Computed values

reduced-density amorphous InGaZnO$_4$ (ρ = 4.75 g cm⁻³), In atom (with a share of the trapped electrons; neighbours O at 2.10, 2.23, 2.31, 2.43 and 2.45 Å; nearest metal In at 2.81 Å; 2.02 Å from the defect) at an O vacancy (charge 0; the missing O was bonded to 3 In and 1 Ga; nearest metals In at 2.0 Å, Ga at 2.0 Å, In at 2.2 Å, In at 2.5 Å and Zn at 3.5 Å)
functional: r2SCAN meta-GGA
remark: not checked against measurements; a learned potential made the glass; with the core hole its sign may differ
initial-state indium 1s core-electron binding energy minus its mean value in the film without defects: 0.24 eV
ΔE$_B$(In 1s, initial state) with respect to the same site in the defect-free cell: 0.49 eV